HISS predicts that an Ir_Co center in Sr2CoTaO6 [Fm-3m] (1 in 4) (remark: doubtful: the cells may be in different spin or electronic states, so their differences needn't come from the stated change) has a calculated HOMO-LUMO energy gap ΔEHL of 0.419 eV.